{"compound": "hydroxylated monoclinic HfO2(-111) surface (2.3 terminal OH/nm², 2.3 bridging OH/nm²)", "system": "surface Hf atom (bonded to 6 O, and to N of the adsorbate; 1.8 Å below the adsorbate-free surface's top heavy atom) beside intact adsorbed tBuNH2, adsorption density 0.76 nm⁻²", "method": "r²SCAN on r²SCAN+rVV10 geometries", "Bader charge of Hf (ground state) [e]": 2.65, "Bader charge of Hf (with the core hole, counting its charge) [e]": 2.78}